Simulation summary

## IrCp(CO)2 adsorbed on Ir(100)
rev-vdW-DF2 results
remark: an adsorbate's ring lies on the surface, and has nearly left its metal
zero-point energy change on adsorption: -0.07 eV
net Bader charge on the adsorbate: -0.23 e
work function change on adsorption (one adsorbate per 1.86 nm²): -0.38 eV
highest harmonic wavenumber of the adsorbate: 3044 cm-1

## SiBr2I2 adsorbate on the Si-terminated (021) surface of ZrSi2 (axis setting c < a < b)
rev-vdW-DF2 results
remark: some starts fell apart, so it may be short-lived
zero-point energy change on adsorption: 0 eV
net Bader charge on the adsorbate: -0.28 e
work function change on adsorption (one adsorbate per 0.92 nm²): 0.10 eV
highest harmonic wavenumber of the adsorbate: 421 cm-1

## Si2H6 adsorbed on the Si-terminated HfSi(210) surface (b < c < a)
rev-vdW-DF2 results
remark: an adsorbate has partly split
zero-point energy change on adsorption: 0.04 eV
net Bader charge on the adsorbate: -0.88 e
work function change on adsorption (one adsorbate per 1.07 nm²): 0.40 eV

## CH3N(CH3)CH2CHCH2 adsorbed on Al/Cu-terminated θ-CuAl2(101)
rev-vdW-DF2 results
zero-point energy change on adsorption: 0.04 eV
net Bader charge on the adsorbate: -0.95 e
work function change on adsorption (one adsorbate per 1.41 nm²): -0.86 eV
highest harmonic wavenumber of the adsorbate: 3031 cm-1